Calculated properties

With GGA-PBE, we obtain for Cd2PbSnTe8Zn4 in Pm (-1.2% equibiaxial strain in (010)) a strain-induced change in total energy of 1.496 meV per atom and a direction-averaged in-plane stress σip (positive for tension) of -0.520 GPa.
Calculations on FeMnNi2 in Pmmm (+2% equibiaxial strain in (001)) with PET-OMat-S (machine-learned potential) (remark: doubtful: it relaxed to a cell whose proportions differ from the given one's by over 8%) yield a strain-induced change in total energy of 7.774 meV per atom and a direction-averaged in-plane stress σip (positive for tension) of 5.272 GPa.
With PET-OMat-S (machine-learned potential), we obtain for C2N2NbTi5 in C2 (+2% equibiaxial strain in (001)) a strain-induced change in total energy of 11.60 meV per atom and a direction-averaged in-plane stress σip (positive for tension) of 7.665 GPa.
With MACE-MPA-0+D3(BJ) (machine-learned potential), we obtain for a 2D sheet of molybdenum(IV) selenide (under an in-plane biaxial strain of -1%) a strain-induced change in total energy of 2.836 meV per atom and an average in-plane stress σ2D (+ tensile, − compressive) of -1.520 N/m.
Calculations on magnesium titanium trioxide in C2/m (+4.5% equibiaxial strain in (001)) with MACE-MPA-0+D3(BJ) (machine-learned potential) yield a strain-induced change in total energy of 30.16 meV per atom and a direction-averaged in-plane stress σip (positive for tension) of 8.184 GPa.
With LDA, we obtain for 1T-stannic selenide (+1% equibiaxial strain in (0001)) a strain-induced change in total energy of 1.724 meV per atom and a direction-averaged in-plane stress σip (positive for tension) of 1.091 GPa.
Calculations on CInScTa in P63mc (under biaxial strain of +1.6% in the (0001) plane, other dimensions fixed) with PET-OMAD-S (machine-learned potential) yield a strain-induced change in total energy of 7.424 meV per atom and a direction-averaged in-plane stress σip (positive for tension) of 4.421 GPa.
With SevenNet-0 (machine-learned potential), we obtain for B1 lithium chloride (+2% equibiaxial strain in (111)) a strain-induced change in total energy of 3.326 meV per atom and a direction-averaged in-plane stress σip (positive for tension) of 1.508 GPa.
Calculations on copper dichloride in Pnnm (under biaxial strain of -3% in the (010) plane, other dimensions fixed) with LDA (remark: doubtful) yield a strain-induced change in total energy of 9.872 meV per atom and a direction-averaged in-plane stress σip (positive for tension) of -2.981 GPa.
Calculations on Cr3LiO8 in Pnnm (under uniaxial strain of +1% in the [001] direction) with PET-OMat-S (machine-learned potential) (remark: not the ground state) yield a strain-induced change in total energy of 0.556 meV per atom and a stress along the uniaxial loading direction (positive for tension) of 1.435 GPa.
With SevenNet-0 (machine-learned potential), we obtain for MgO6Sn2Zn in R3 (under biaxial strain of +3.6% in the (0001) plane, other dimensions fixed) a strain-induced change in total energy of 33.59 meV per atom and a direction-averaged in-plane stress σip (positive for tension) of 11.69 GPa.
With PET-OMat-S (machine-learned potential), we obtain for VMnAs in P4/nmm (+0.75% biaxial strain in the (100) plane) a strain-induced change in total energy of 0.751 meV per atom and a direction-averaged in-plane stress σip (positive for tension) of 1.060 GPa.
Calculations on NbO4V in Cmmm (under uniaxial strain of -3% in the [100] direction) with MACE-MPA-0 (machine-learned potential) yield a strain-induced change in total energy of 11.58 meV per atom and a stress along the uniaxial loading direction (positive for tension) of -10.78 GPa.
Calculations on 19H-SiC in P3m1 (-2.4% biaxial strain in the (0001) plane) with Vashishta (force field) yield a strain-induced change in total energy of 18.05 meV per atom and a direction-averaged in-plane stress σip (positive for tension) of -12.19 GPa.
With PET-OMat-S (machine-learned potential), we obtain for InGaAsSb in R3m (+2% biaxial strain in the (0001) plane) a strain-induced change in total energy of 6.248 meV per atom and a direction-averaged in-plane stress σip (positive for tension) of 1.602 GPa.
With PET-OMat-S (machine-learned potential), we obtain for C4Ta4TiV in C2/m (-1% equibiaxial strain in (001)) a strain-induced change in total energy of 3.716 meV per atom and a direction-averaged in-plane stress σip (positive for tension) of -4.880 GPa.
Calculations on SiGe in P63mc (-3% biaxial strain in the (0001) plane) with GGA-PBEsol yield a strain-induced change in total energy of 25.72 meV per atom and a direction-averaged in-plane stress σip (positive for tension) of -6.685 GPa.
Calculations on ordered Ge0.5Si0.5O2 in C2221 (+2% equibiaxial strain in (001)) with revPBE+D3 yield a strain-induced change in total energy of 2.287 meV per atom and a direction-averaged in-plane stress σip (positive for tension) of 1.341 GPa.
Calculations on trilithium bismuthide in P63/mmc (uniaxial ε_[0001] = -2.4%, ε⊥ = 0) with PET-OMat-S (machine-learned potential) yield a strain-induced change in total energy of 2.691 meV per atom and a stress along the uniaxial loading direction (positive for tension) of -1.764 GPa.
Calculations on CuInSSe in Pmm2 (uniaxial ε_[100] = -2.25%, ε⊥ = 0) with GGA-PBEsol yield a strain-induced change in total energy of 4.289 meV per atom and a stress along the uniaxial loading direction (positive for tension) of -2.482 GPa.
Calculations on Ge4PbSi3 in P3m1 (-4.5% equibiaxial strain in (0001)) with GGA-PBEsol (remark: doubtful) yield a strain-induced change in total energy of 42.87 meV per atom.
With PET-OMat-S (machine-learned potential), we obtain for GaInS6Sc2 in Cm (under biaxial strain of +2% in the (001) plane, other dimensions fixed) a strain-induced change in total energy of 5.184 meV per atom and a direction-averaged in-plane stress σip (positive for tension) of 1.780 GPa.
With PET-MAD-S 1.6 (machine-learned potential), we obtain for CoNi2Si6 in P-3m1 (+1.5% biaxial strain in the (0001) plane, other dimensions held) a strain-induced change in total energy of 6.127 meV per atom and a direction-averaged in-plane stress σip (positive for tension) of 4.767 GPa.
Calculations on cubic perovskite lanthanum aluminium oxide (uniaxial ε_[111] = +3%, ε⊥ = 0) with GGA-PBEsol yield a strain-induced change in total energy of 11.50 meV per atom and a stress along the uniaxial loading direction (positive for tension) of 11.49 GPa.
Calculations on pyrite-type MgTe2 in Pa-3 (+3% biaxial strain in the (111) plane) with GGA-PBEsol yield a strain-induced change in total energy of 11.76 meV per atom and a direction-averaged in-plane stress σip (positive for tension) of 2.107 GPa.
Calculations on β-trisilicon tetranitride (+1.6% equibiaxial strain in (11-20)) with GFN1-xTB (tight binding) yield a strain-induced change in total energy of 6.139 meV per atom and a direction-averaged in-plane stress σip (positive for tension) of 5.345 GPa.
With GGA-PBE, we obtain for ordered Sn0.125Si0.875C in P3m1 (-1.6% equibiaxial strain in (0001)) a strain-induced change in total energy of 9.832 meV per atom and a direction-averaged in-plane stress σip (positive for tension) of -8.978 GPa.
Calculations on Zn4SeTe3 in R3m (-1.5% uniaxial strain along [0001]) with Stillinger-Weber (force field) yield a strain-induced change in total energy of 1.474 meV per atom and a stress along the uniaxial loading direction (positive for tension) of -1.139 GPa.
With PET-OMat-S (machine-learned potential), we obtain for Ag3CuIn4 in Pmm2 (+0.75% equibiaxial strain in (001)) a strain-induced change in total energy of 0.546 meV per atom and a direction-averaged in-plane stress σip (positive for tension) of 0.564 GPa.
Calculations on cubic trihafnium tetranitride in I-43d (-2% equibiaxial strain in (111)) with GGA-PBE (remark: doubtful) yield a strain-induced change in total energy of 12.67 meV per atom.
Calculations on Ca2K3O6Sb in Fddd (under uniaxial strain of -1.2% in the [010] direction) with MACE-MPA-0+D3(BJ) (machine-learned potential) yield a strain-induced change in total energy of 0.863 meV per atom and a stress along the uniaxial loading direction (positive for tension) of -1.565 GPa.
Calculations on manganese disulphide in Pnnm (under uniaxial strain of +1.5% in the [100] direction) with SevenNet-l3i5 (machine-learned potential) yield a strain-induced change in total energy of 1.457 meV per atom and a stress along the uniaxial loading direction (positive for tension) of 2.180 GPa.